First-principles data

Crystal, Case, Method, Remark, Shortest N-Ta bond length between adsorbate and surface [Å], "Largest C-N bond length change, adsorbed minus free molecule [Å]"
"tBuNH2 adsorbed on bare cubic TaN(100), distorted", "coverage 0.65 per nm², intact", r²SCAN+rVV10, "the thin slab distorts; the surface is metastable, as it has a lower form", 2.31, 0.028